First-principles data

Calculations on Ag3AsS4 (010) with a W5Si3 (110) overlayer with r2SCAN+rVV10 yield a shortest distance across of 2.39 Å and an interface dipole of -0.316 eV.
Calculations on B2O3 (01-11) with a hexagonal Co (0001) overlayer with r2SCAN+rVV10 (remark: this method failed a lab check: work of separation) yield a work of separation of 0.614 J/m².
Calculations on Th2N2Te (102) with a SrTiO3 (100) overlayer with r2SCAN+rVV10 yield a work of separation of 1.89 J/m², a shortest distance across of 1.88 Å and an interface dipole of 0.758 eV.
With r2SCAN+rVV10 with HSE06 band edges, we obtain for the TaRuSb (110)/BP (110) interface a valence offset (film less substrate) of -0.0720 eV and a conduction offset (film less substrate) of -0.775 eV.
With r2SCAN+rVV10, we obtain for Fm-3m Pd(111) on Cmcm BaPd(010) a work of separation of 2.13 J/m², a shortest distance across of 2.64 Å and a contact potential of 3.13 eV.
Calculations on the Zn2PN3 (100)/OsAs2 (010) interface with r2SCAN+rVV10 with HSE06 band edges yield a valence offset (film less substrate) of -1.05 eV and a conduction offset (film less substrate) of 1.91 eV.
With r2SCAN+rVV10, we obtain for Au (111) with a WN (0001) overlayer, lattice match 2 a work of separation of 3.78 J/m², a shortest distance across of 2.65 Å and a contact potential of -0.0196 eV.
Calculations on P-62m TaN(10-10) on Cm ScAl3N4(010) [wurtzite (11-20)] with r2SCAN+rVV10 yield a shortest distance across of 1.91 Å and an interface dipole of 1.15 eV.
With r2SCAN+rVV10, we obtain for rhombohedral Al2O3 (0001) with a cubic La (111) overlayer, lattice match 2 a shortest distance across of 2.53 Å and an interface dipole of 0.461 eV.
Calculations on the LiC (101)/Li2S (110) interface with r2SCAN+rVV10 with HSE06 band edges yield a valence offset (film less substrate) of -1.39 eV and a conduction offset (film less substrate) of -1.07 eV.
With HSE06 + spin-orbit coupling, we obtain for the junction between GaAs and In0.3125Al0.125Ga0.5625As0.0625P0.9375, pseudomorphic on GaAs(001) an electron barrier from the first layer into the second of 0.287 eV, a hole barrier from the first layer into the second of 0.435 eV, a calculated first layer's gap of 1.30 eV and a calculated second layer's gap of 2.03 eV.
With r2SCAN+rVV10 with HSE06 band edges, we obtain for P63mc InN(10-10) on C2/c SrSiO3(100), fit 2 a valence offset (film less substrate) of 2.21 eV and a conduction offset (film less substrate) of -3.56 eV.